When an O atom (bonded to 1 In, 1 Ga and 2 Zn; to 1 In, 1 Ga and 1 Zn without the defect; 3.07 Å from the defect) at interstitial H (charge -1; as H on metal; nearest metals Ga at 1.7 Å, Zn at 1.7 Å, Ga at 3.0 Å, In at 3.3 Å and Ga at 3.4 Å) in amorphous InGaZnO4 is calculated with r2SCAN meta-GGA (remark: such values missed their lab check; a learned potential made the glass; the structure isn't a minimum in HSE06; usually not the lowest form at this charge), the quadrupole coupling C_Q of ¹⁷O is -3.17 MHz and the field-gradient asymmetry η is 0.81.